1. Y2Ni2Ga (001) surface in Immm, no spin: r2SCAN surface energy 1.2 J/m²
2. Nb5W3 (01-15) surface in R-3m: r2SCAN surface energy 2.8 J/m²
3. Bi2MgMnO6 (11-2) surface in P2_1/c: r2SCAN (remark: may be polar) surface energy 1.1 J/m²
4. RbCu2TaTe4 (010) surface in Ama2: r2SCAN+rVV10 surface energy 0.2 J/m²